Calculated properties

Formula & System & lab value & Theory & Remark & Result \\
\hline
an adatom of F on the S face on free-standing monolayer WSSe (Janus 2H) & - & - & rev-vdW-DF2 & such values missed their lab check & transition level above valence band (+1/0) 0.38 eV; transition level below conduction band (+1/0) 1.37 eV; transition level relative to the vacuum level (+1/0) -5.26 eV; transition level above valence band (0/-1) 0.96 eV; transition level below conduction band (0/-1) 0.79 eV; transition level relative to the vacuum level (0/-1) -4.68 eV \\
3C-silicon carbide & B incorporated on the Si sublattice, net spin 1 μB at charge 0 and 0 μB at charge -1 & SiC (3C, F-43m): defect level above the valence band = 350 meV (for B, shallow acceptor), defect level above the valence band = 0.7 eV (for B, acceptor) & DD-r2SCAN & - & transition level above valence band (0/-1) 0.62 eV; transition level below conduction band (0/-1) 1.98 eV \\
aluminum nitride & vacancy–Ge complex (V_N–Ge_Al), net spin 1 μB at charge -1 and 0 μB at charge -2, in a metastable form at charge -2 & - & DD-r2SCAN & one charge is never the lowest (negative U) & transition level above valence band (-1/-2) 5.84 eV; transition level below conduction band (-1/-2) 0.81 eV \\
silicon & Zn–Sn complex (Zn_Si–Sn_Si), net spin 1 μB at charge -1 and 0 μB at charge -2 & - & DFT-HSE06 & - & transition level above valence band (-1/-2) 0.94 eV; transition level below conduction band (-1/-2) 0.20 eV \\